[DFT (PBEsol)] cubic spinel cadmium stannate (remark: doubtful: it includes the strain energy of another functional's geometry): energy of formation = -1.29 eV per atom
[LAK] Pd3Ni [#221] (remark: doubtful): net moment = 0.53 μB per atom
[rigid-ion Morse (force field)] SnZrBa2O6 [#123], at 8 GPa, started as P4/mmm: volume = 13.8 Å³ per atom
[DFT-LDA] thortveitite-type calcium pyroarsenate [#12]: calculated smallest direct gap = 3.262 eV
[DFT-LDA] MnNBr [P-6m2], at 1 GPa (remark: not the ground state): largest spin moment on one atom = 4.676 μB
[PBEsol+D3(BJ)] B1 lithium hydride, +0.8% uniaxial strain along [111]: energy relative to the unstrained cell = 0.149 meV/atom, uniaxial stress, positive in tension = 0.886 GPa
[DFT (PBEsol)] Hf3SiO8 [Cmmm] (remark: doubtful): lattice constant a = 6.576 Å, lattice constant b = 6.591 Å, lattice constant c = 6.169 Å, mean distance from the Hf site to its 6 nearest neighbours = 2.069 Å
[DFT (PBEsol)] NiPdFe6 [#123]: volume = 11.7 Å³ per atom
[HSE06@PBE] Rb2FCl [Pma2], -1.5% uniaxial strain along [100]: calculated band gap = 6.19 eV
[mBJ] Sn5GeSi10 [#3]: hole mass (harmonic mean over directions) = 0.189 m_e
[DFT (PBE)] InScAl6N8 [#166], +2% biaxial strain in the (0001) plane, other dimensions held: energy relative to the unstrained cell = 13.28 meV/atom, mean in-plane stress, positive in tension = 11.08 GPa
[DFT (PBEsol)] AlGa2InSe6 [#146], +1.6% biaxial strain in the (0001) plane: strain normal to the (0001) plane = -1.184 %